| Compound | Symmetry | Case | Functional | Remark | ΔEf [eV atom⁻¹] |
|---|---|---|---|---|---|
| hexagonal Hf3Zr3FeSb2 | P-62m, hexagonal | - | mBEEF | doubtful: it includes the strain energy of another functional's geometry | -0.55 |
| hexagonal Nb3VTe8 | P-6m2, hexagonal | - | r2SCAN+D3(BJ) | - | -0.50 |
| rhombohedral In2Ga2BAs5 | R3m, rhombohedral | - | MACE-MPA-0 (machine-learned potential) | - | -0.05 |
| tetragonal Rb2NbBr2I4 | I4/mmm, tetragonal | - | SevenNet-l3i5 (machine-learned potential) | - | -1.18 |
| Ba3SrSn2O6 | P-3m1 | - | SevenNet-0 (machine-learned potential) | - | -2.29 |
| Y2PdZn | P4/mmm | - | r2SCAN | - | -0.66 |
| hexagonal MoNi3Co2 | P-6m2, hexagonal | - | MACE-MPA-0 (machine-learned potential) | - | 0.10 |
| LaAu4Al3 | P4/mmm | - | TM | - | -0.45 |
| tetragonal Ti2SiPTe2 | P-4m2, tetragonal | - | HSE06+D3(BJ) | - | -0.89 |
| rhombohedral As4S3 | R-3m, rhombohedral | - | r2SCAN+D3(BJ) | - | -0.09 |
| orthorhombic TaRu3 | Pmm2, orthorhombic | - | RPA@r2SCAN | - | -0.12 |
| triclinic Cu2CdGeSe2Te2 | P1, triclinic | P1-ordered, unlike-pair fraction 50% | AM05 | doubtful: it includes the strain energy of another functional's geometry | -0.08 |
| NaCuIn2Se4 | Ama2 | - | SevenNet-0+D3(BJ) (machine-learned potential) | - | -0.52 |
| Zr6FeAl2 | P-62m | - | SOGGA | - | -0.32 |
| cubic NaPrRuH6 | F-43m, cubic | - | PBEsol | - | -0.49 |
| W3S4Se2 | P3m1 | - | LDA | doubtful: it includes the strain energy of another functional's geometry | -0.87 |